First-principles data

r2SCAN+rVV10 gives Lu5GaTe4 (space group C2/m, #12) a shear modulus of 39 GPa and a Young's modulus of 98 GPa.
r2SCAN+rVV10 gives AgPt2Se3 (space group P-3m1) a shear modulus of 26 GPa and a Young's modulus of 69 GPa.
DFT (r2SCAN) predicts that tin tetraborate (SnB4O7) (space group Pmn21, #31) has a shear modulus of 126 GPa and a Young's modulus of 293 GPa.
DFT (r2SCAN) gives Fe10BeZn (space group P4/mmm, #123) a shear modulus of 50 GPa and a Young's modulus of 136 GPa.
DFT (r2SCAN) predicts that Co2GaSb (space group C2/m) has a shear modulus of 82 GPa and a Young's modulus of 207 GPa.
r2SCAN+rVV10 gives lithium aluminum disulfide (LiAlS2) (space group R-3m, #166) a shear modulus of 52 GPa and a Young's modulus of 124 GPa.
DFT (r2SCAN) gives CaMn2As2 (space group P-3m1, #164) a shear modulus of 40 GPa and a Young's modulus of 97 GPa.
DFT (r2SCAN) gives Tl2Nb3HS6 (space group P63/mcm, #193) a shear modulus of 29 GPa and a Young's modulus of 74 GPa.
DFT (r2SCAN) gives Sr2Sc2O5 (space group Ima2, #46) a shear modulus of 58 GPa and a Young's modulus of 150 GPa.
r2SCAN+D4 gives SbTe2 (space group C2/m, #12) a shear modulus of 9 GPa and a Young's modulus of 23 GPa.
r2SCAN+rVV10 predicts that Cs3LiCuCl5 (space group Pnma) has a shear modulus of 6 GPa and a Young's modulus of 16 GPa.
DFT (r2SCAN) predicts that Nd3MgAlS7 (space group P63, #173) has a shear modulus of 34 GPa and a Young's modulus of 87 GPa.
r2SCAN+rVV10 predicts that Au8WTcSb6F48 (space group P-1) has a shear modulus of 6 GPa and a Young's modulus of 16 GPa.
DFT (PBEsol) predicts that Ca2La3Ge3 (space group P63/mcm, #193) has a shear modulus of 32 GPa and a Young's modulus of 78 GPa.
r2SCAN+rVV10 predicts that scheelite strontium tungstate (space group I41/a, #88) has a shear modulus of 37 GPa and a Young's modulus of 95 GPa.
DFT (r2SCAN) predicts that Hf5NbC6 (space group C2/m, #12) has a shear modulus of 205 GPa and a Young's modulus of 487 GPa.